Task: estimate the r2SCAN+rVV10 result for R-3m Bi2Se3(0001) on P-6m2 GaSe(0001).
Answer: work of separation 0.212 J/m², shortest distance across 3.52 Å and interface dipole 0.188 eV

Task: estimate the r2SCAN+rVV10 result for In(101) on Ta2C(01−11) (anti-CdI2 structure).
Answer: work of separation 2.21 J/m², work of adhesion (at most twice the metal's surface energy) 1.03 J/m², contact angle 0 degrees and spacing 2.28 Å

Task: estimate the r2SCAN+rVV10 result for the hexagonal Hf(0001)/orthorhombic NiGe(001) interface.
Answer: work of separation 4.09 J/m², shortest distance across 2.59 Å and contact potential -0.0337 eV

Q: What does r2SCAN+rVV10 give for a HfSe2/PtSe2 heterobilayer?
A: The binding energy is 14.5 meV/Å², the spacing is 3.43 Å and the interface dipole is 0.0160 eV.